First-principles data

[PBEsol] TiVO4 in Cmmm, no. 65, (010) face, 6.5 Å thin film: surface energy = 0.34 J/m2
[MACE-MPA-0 (machine-learned potential)] Ba2YNbO6 in Fm-3m, no. 225: formation energy = -3.19 eV/atom
[vdW-DF-C09] 1T-CrTe2 in P-3m1, no. 164, two-dimensional structure, 2L: work function = 5.11 eV
[PET-OMat-S (machine-learned potential)] KNaSb2O6 in R3, no. 146, neutral V_Sb defect (site 1 of 2), relative to the pure elements, supercell of 30 atoms: formation energy = 12.25 eV
[r2SCAN+D3(BJ)] GeSn2N4 in P21/m, (010) surface, 6.6 Å film: calculated band gap = 0.70 eV
[r2SCAN] IrNiGaBi in Pmn2_1, no. 31, (100) face, 7.8 Å thin film: mean distance to the nearest neighbour = 2.485 Å, distance between the film's outermost nuclei = 7.008 Å, shortest distance between two atoms = 2.401 Å
[PET-MAD-S 1.6 (machine-learned potential)] Zr3TeS2 in R32, no. 155: volume = 20.2 Å³/atom
[PBE+D3(BJ)] Au3In2Ga4 in P-3m1, no. 164, (10-10) face, 7.7 Å thin film: work function = 4.14 eV
[LAK] BaCd in Pm-3m: volume = 41.3 Å³/atom
[GFN1-xTB (tight binding)] Ga2Al2AsP3 in Fmm2: volume = 22.0 Å³/atom
[optB88-vdW] NbWSe2Te2 in P3m1, no. 156, neutral Se_W defect, 24 atoms per supercell: density of states within about 0.4 eV of the Fermi level = 0.620 states/eV per atom
[r2SCAN] CoAl2, (001)-oriented film, about 8 Å thick, with ruthenium in place of the outermost aluminum: magnetic moment = 1.22 μB/atom
[r2SCAN] Mg2ZnO3 in P-3m1, no. 164, neutral V_O defect (next to 6 Mg), relative to the pure elements, supercell of 24 atoms (remark: doubtful: it includes the strain energy of another functional's geometry): formation energy = 7.35 eV
[PBEsol] Sc2PbSnO6 in R3, neutral Sc vacancy (site 2 of 2), 30-atom cell: mean outward shift of the defect site's first shell of neighbours = 0.242 Å, largest shift of a host atom = 0.642 Å
[PBEsol] NiSe2 in Pa-3, no. 205: density of states within about 0.4 eV of the Fermi level = 0.589 states/eV per atom
[PBE+D3(BJ)] SrCaMg4 in P6_3mc, no. 186 (remark: doubtful: it includes the strain energy of another functional's geometry): formation energy = -0.09 eV/atom
[LDA] HfPtSe4 in P-3m1: density of states within about 0.4 eV of the Fermi level = 0.153 states/eV per atom
[r2SCAN] zinc blende InN: longitudinal speed of sound in a polycrystal = 5.575 km/s, transverse speed of sound in a polycrystal = 2.828 km/s, elastic Debye temperature = 377.6 K [expt.: InN (wurtzite, P63mc): Debye temperature = 660 K (calorimetric, calorimetry)]
[r2SCAN] vulcanite CuTe in Pmmn, sheet, 1 layer (remark: doubtful: it includes the strain energy of another functional's geometry): formation energy = -0.06 eV/atom
[PBEsol+U] HfVS4 in Pc, no. 7: largest spin moment on one atom = 1.578 μB
[LDA] Cu3TaSeS3 in R3m, no. 160 (remark: doubtful: it includes the strain energy of another functional's geometry): formation energy = -0.64 eV/atom
[PBE+D3] CdZnTeSe in Pmm2, no. 25 (remark: doubtful: it includes the strain energy of another functional's geometry): energy of mixing from CdZnTe2 and CdZnSe2 in the P-4m2 structure = 18.07 meV/atom
[Stillinger-Weber (force field)] Cd2SeTe in P3m1, no. 156: volume = 30.7 Å³/atom
[PET-MAD-S 1.6 (machine-learned potential)] CdZn2SeTe2 in P3m1, no. 156, (11-20) face, 8.5 Å thin film: surface energy = 0.25 J/m2
[PBE] KO3Br in R3m, no. 160, (11-20) face, 6.0 Å thin film: calculated band gap = 4.66 eV
[PBEsol] half-Heusler TiNiSn in F-43m, (110) surface, 6.2 Å film: surface energy = 2.09 J/m2
[SevenNet-l3i5 (machine-learned potential)] ZrPtSi in Pnma, no. 62: formation energy = -1.17 eV/atom
[MACE-MPA-0 (machine-learned potential)] GeSi5N8 in I-4, no. 82, Sb_Si defect (site 2 of 2), 1 of 10 replaced: substitution energy = 4.84 eV
[PBEsol] InGaAlN3 in P2_1, no. 4: volume = 12.2 Å³/atom
[HSE06+D3(BJ)] In3NP2 in P3m1, no. 156: calculated band gap = 0.00 eV
[r2SCAN+D4] Sb3GaSeS3Te2 in Cm: calculated smallest direct gap = 0.641 eV
[PBEsol] RuPt4 in I4/mmm, no. 139, (110) face, 7.8 Å thin film: density of states within about 0.2 eV of the Fermi level = 1.422 states/eV per atom